Calculated properties

We ran HSE03+SOC on trigonal Al3Cu2Ag (P-3m1, trigonal) and found that its theoretical Eg is 0.00 eV. When tetragonal RuIrW2 (I4/mmm, tetragonal) is calculated with DFT-HSE06, the theoretical Eg is 0.00 eV. When hexagonal NiPdP (P-62m, hexagonal) (cell parameters taken from PdNiAs) is calculated with optPBE-vdW, the theoretical Eg is 0.00 eV. When orthorhombic Au6VTa (Cmmm, orthorhombic) is calculated with DFT-r2SCAN, the theoretical Eg is 0.00 eV. We ran HSEsol on rhombohedral AgKF2 (R-3m, rhombohedral) and found that its theoretical Eg is 4.06 eV. When Heusler InPd2Mn (biaxial ε∥ = +1.5%, (001) plane) is calculated with DFT-HSE06, the theoretical Eg is 0.00 eV. When Ca2H2BrI (P4mm) is calculated with DFT (LDA), the theoretical Eg is 3.07 eV. When trigonal Nb2SrBa3O9 (P-3m1, trigonal) (-4.5% biaxial strain parallel to (10-10), zero out-of-plane strain) is calculated with DFT-r2SCAN, the theoretical Eg is 3.47 eV. We ran DFT-r2SCAN on cubic SnAgLaSr (F-43m, cubic) and found that its theoretical Eg is 0.00 eV. We ran vdW-DF-C09 on Pb5SSe2Te2 (I4mm) and found that its theoretical Eg is 0.36 eV. When trigonal VNb2Ta2N5 (P3m1, trigonal) is calculated with DFT-HSE06, the theoretical Eg is 0.00 eV. When monoclinic GaInCdSe2Te2 (C2, monoclinic) (at 4 GPa) is calculated with DFT-HSE06, the theoretical Eg is 1.91 eV. When tetragonal SrO (P42/mnm, tetragonal) is calculated with DD-RSH-CAM+SOC, the theoretical Eg is 5.50 eV. In experiments on SrO (Fm-3m), the band gap is 5.8 eV. We ran DFT-HSE06 on trigonal CuScSSe (P3m1, trigonal) and found that its theoretical Eg is 1.72 eV. When rhombohedral NbKO3 (R-3, rhombohedral) is calculated with DFT-HSE06, the theoretical Eg is 5.47 eV. When ilmenite-type TiZnO3 is calculated with GW (G0W0@HSE06), the theoretical Eg is 5.37 eV. As measured, it has a band gap of 3.1 eV. When monoclinic VTiHf2N2 (Pm, monoclinic) is calculated with DFT (LDA), the theoretical Eg is 0.00 eV. We ran r2SCAN+D3(BJ)-ATM on monoclinic VTa3Zn6O16 (Cm, monoclinic) and found that its theoretical Eg is 3.49 eV. When triclinic PdSe2Br2Cl4 (P-1, triclinic) (at 4 GPa) is calculated with HISS+SOC, the theoretical Eg is 2.80 eV. When orthorhombic VTi3Si2 (Cmmm, orthorhombic) is calculated with DFT-HSE06, the theoretical Eg is 0.00 eV. We ran GW (G0W0@PBEsol) on Mg2STe (I-42d) (at 3 GPa) and found that its theoretical Eg is 3.94 eV. We ran DFT-PBEsol on MgCdZn3S5 (R3m) (+2% biaxial strain in the (0001) plane) and found that its theoretical Eg is 1.71 eV. When rutile WO2 (P42/mnm, tetragonal) (biaxial ε∥ = +1%, (100) plane) is calculated with WC, the theoretical Eg is 0.00 eV. We ran PBEsol+DMFT on Heusler Co2TiGe and found that its theoretical Eg is 0.00 eV.